Calculated properties

In2Se2S (space group #160) by DD-RSH-CAM with spin-orbit coupling -> calculated bandgap 1.76 eV
Ag2Mn3Cl8 (space group R-3m) by r2SCAN+U -> calculated bandgap 3.45 eV
Zn(OH)F (space group #160) by r2SCAN+rVV10 -> calculated bandgap 3.56 eV [measured: Zn(OH)F (Pna21): optical gap 3.6 eV (298 K, direct transition assumed, UV-Vis Tauc plot)]
VBr3 (space group #15) by HSE06 -> calculated bandgap 2.78 eV
BeSiAsP (space group I212121) by r2SCAN -> calculated bandgap 1.16 eV
KOsBr5 (space group #65) by r2SCAN -> calculated bandgap 0.00 eV
K2Hg(NO3)4 (space group #114), no spin by r2SCANh -> calculated bandgap 4.72 eV
Ag2PdBr4 (space group #14) by HSE06 -> calculated bandgap 1.84 eV
LaPaO4 (space group I41/amd) by r2SCAN -> calculated bandgap 3.30 eV
KNaCd3O4 (space group Cm) by DD-r2SCANH with spin-orbit coupling -> calculated bandgap 2.41 eV
LiHC2O4·H2O (space group P1) by GW (G₀W₀@r2SCAN) -> calculated bandgap 7.33 eV
Li3PaSe4 (space group #13) by DD-r2SCANH with spin-orbit coupling -> calculated bandgap 2.33 eV
Li2SnSe3 (space group #9) by HSE06 -> calculated bandgap 2.20 eV
L10 MnPd (space group #123) by PBE -> calculated bandgap 0.00 eV
Cs2HgCl4 (space group #11) by HSE06 -> calculated bandgap 4.12 eV
Cs2Li2PbO4 (space group #2) by r2SCAN -> calculated bandgap 2.22 eV